DFT results

monoclinic Y$_{2}$Ni$_{6}$AlTl$_{3}$ (No. 12)
functional: TM
remark: doubtful: it includes the strain energy of another functional's geometry
energy relative to the composition-weighted average of YNi$_{3}$Al$_{2}$ and YNi$_{3}$Tl$_{2}$ in their Cmmm forms: 9.055 meV/atom